Compound; Case; Method; Remark; Result
Hf(NEt2)4 adsorbed on Si0.5Ge0.5(100)-(2×1), with one H on each dimer atom; coverage 0.41 × 10¹⁴ cm⁻², molecular state; r²SCAN+rVV10; one random arrangement of the alloy; "min. nonbonded d(H···Ge), H in adsorbate, Ge in surface 3.06 Å; largest Δr(Hf–N) upon adsorption 0.012 Å"
SiMe4 adsorbed on bare Ge(100), with buckled dimers (p(2×2)); coverage 0.78 × 10¹⁴ cm⁻², molecular state; r²SCAN+rVV10; -; "min. nonbonded d(H···Ge), H in adsorbate, Ge in surface 2.74 Å; largest Δr(Si–C) upon adsorption 0.013 Å"